Computed values

| Compound | Case | Functional | Remark | Work function Φ of the uncoated substrate [eV] |
|---|---|---|---|---|
| unmodified iridium (111) | ordered monolayer of the phosphonic acid C6H7O3P (R-PO(OH)2 → RPO3H* + ½ H2, R = phenyl), grafting density 5.24 molecules/nm², 2 per simulation cell | optB88-vdW on rev-vdW-DF2 geometries | not checked against measurements; noisy by about 0.05 eV | 5.77 |
| bare Ta(110) | ordered monolayer of the sulfonic acid C6H6O3S (R-SO3H → RSO3* + ½ H2, R = phenyl), 5.21 molecules per nm², 2 per cell | r²SCAN+rVV10 on rev-vdW-DF2 geometries | not checked against measurements | 5.02 |
| bare WC(0001), ending in W | ordered monolayer of the carboxylic acid C11H5F17O2 (R-COOH → RCOO* + ½ H2, R = 1H,1H,2H,2H-perfluorodecyl), 2.73 molecules per nm², 1 per cell | optB88-vdW on rev-vdW-DF2 geometries | not checked against measurements; noisy by about 0.05 eV | 5.08 |
| clean Ta-terminated θ-TaN(0001) | ordered monolayer of the phosphonic acid C6H7O3P (R-PO(OH)2 → RPO3H* + ½ H2, R = phenyl), grafting density 3.84 molecules/nm², 2 per simulation cell | rev-vdW-DF2 | not checked against measurements | 5.28 |